{"formula": "SnGe3I8", "sg": "No. 187", "xc": "rev-vdW-DF2", "a [Å]": 4.139, "lattice constant c [Å]": 31.97, "crystal density [g/cm^3]": 4.733, "average nearest-neighbour interatomic distance [Å]": 3.101}
{"formula": "Si5GeN8", "sg": "No. 9", "xc": "PBEsol", "electron effective mass [mₑ]": 0.51}
{"formula": "Fe2Pd3Ag3", "sg": "P4mm", "xc": "PBE", "remark": "doubtful", "density of states N(E) averaged over approximately EF ± 0.2 eV [states/eV per atom]": 1.224}
{"formula": "Ta4WC5", "sg": "No. 12", "xc": "PBEsol", "mean atomic volume [Å^3/atom]": 10.8}
{"formula": "TiTa5Al6", "sg": "No. 10", "case": "pressurized to 12 GPa", "xc": "r2SCAN+rVV10", "density of states N(E) averaged over approximately EF ± 0.4 eV [states/eV per atom]": 0.418}
{"formula": "hcp Fe", "sg": "P63/mmc", "case": "-3% uniaxial strain along [11-20]", "xc": "PET-OMAD-S (machine-learned potential)", "remark": "without LO-TO splitting", "highest phonon wavenumber at q = 0 (without LO–TO splitting) [cm-1]": 288}
{"formula": "InAlN2", "sg": "No. 156", "xc": "r2SCAN", "hole effective mass mh* harmonically averaged over directions [mₑ]": 0.490}
{"formula": "CoPtPd2Si4", "sg": "No. 6", "case": "uniaxial [010] strain of +3%, laterally clamped", "xc": "PBEsol", "average nearest-neighbour interatomic distance [Å]": 2.369, "minimum first-shell distance around Si [Å]": 2.324, "first-shell Si bond distance (max.) [Å]": 2.687}
{"formula": "Al4PSbAs2", "sg": "No. 82", "xc": "r2SCAN", "theoretical E_gap [eV]": 1.39}
{"formula": "Li3Bi2PS6", "sg": "No. 164", "xc": "PBE", "crystal density [g/cm^3]": 4.591, "average nearest-neighbour interatomic distance [Å]": 2.675, "a [Å]": 3.840, "lattice constant c [Å]": 18.75, "average Li-site bond length (6 nearest neighbors) [Å]": 2.696}
{"formula": "arsenic (As)", "sg": "No. 221", "xc": "PBE+D3", "density of states N(E) averaged over approximately EF ± 0.4 eV [states/eV per atom]": 0.431, "VRH shear modulus G [GPa]": 41.91, "E_Hill [GPa]": 107.2, "elastic constant C11 [GPa]": 180.4, "elastic constant C12 [GPa]": 31.23, "elastic constant C44 [GPa]": 27.91, "measured": "As (R-3m): Young's modulus 39.8 GPa"}
{"formula": "Zn2NBr", "sg": "No. 156", "xc": "r2SCAN+D4", "formation energy from the elements [eV per atom]": -0.35}
{"formula": "BiSbSeTe2", "case": "isolated sheet", "xc": "HSE06", "remark": "doubtful", "ionization potential (IP) [eV]": 5.61}
{"formula": "La6AlPb", "sg": "No. 123", "xc": "PBE", "elastic constant C33 [GPa]": 58.97, "elastic constant C44 [GPa]": 27.95}
{"formula": "Ba3ZrPb2O9", "sg": "No. 123", "xc": "MACE-MPA-0 (machine-learned potential)", "formation energy from the elements [eV per atom]": -2.35}
{"formula": "CdCl2", "sg": "R-3m", "case": "+1.5% uniaxial strain along [1-100], other dimensions held", "xc": "PBE+D3(BJ)", "remark": "without LO-TO splitting", "highest phonon wavenumber at q = 0 (without LO–TO splitting) [cm-1]": 221}
{"formula": "CaCu5-type GdCo5", "case": "uniaxial strain ε = -4.5% along [0001]", "xc": "WC", "theoretical E_gap [eV]": 0.00}
{"formula": "LaCu2", "sg": "No. 191", "case": "pressurized to 3 GPa", "xc": "LAK", "theoretical E_gap [eV]": 0.00}
{"formula": "PbGe", "sg": "No. 216", "case": "lattice parameters set to SnGe values", "xc": "PBE", "density of states at the Fermi level [states/eV per atom]": 0.113}
{"formula": "strontium dichloride (SrCl2)", "sg": "No. 58", "case": "lattice parameters set to CaCl2 values", "xc": "PBEsol", "theoretical E_gap [eV]": 5.47, "measured": "unstrained SrCl2 (Fm-3m): band gap 7.5 eV"}
{"formula": "Si4CSn3", "sg": "No. 6", "case": "uniaxial strain ε = +2% along [010]", "xc": "r2SCAN", "mean atomic volume [Å^3/atom]": 22.2}
{"formula": "KTaS3", "sg": "No. 161", "xc": "r2SCAN", "remark": "without LO-TO splitting", "highest phonon wavenumber at q = 0 (without LO–TO splitting) [cm-1]": 491}
{"formula": "B2 RuTi", "sg": "No. 221", "xc": "PBE", "elastic constant C44 [GPa]": 87.45, "Poisson's ratio from the Hill-averaged bulk and shear moduli": 0.283, "longitudinal wave velocity of the polycrystalline aggregate [km/s]": 6.524, "isotropic aggregate VS [km/s]": 3.589, "elastic-constant Debye temperature TD [K]": 487.2}
{"formula": "RhPtCo3Al10", "sg": "No. 6", "xc": "PBEsol", "theoretical E_gap [eV]": 0.00}